First-principles data

According to PBE0, carbon dioxide (space group P4_2/mnm, #136) has a calculated energy band gap of 10.4 eV.

At the DFT (r2SCAN) level, AgAu3Ga4O8 (space group R-3m) shows an atomic volume of 12 Å³/atom.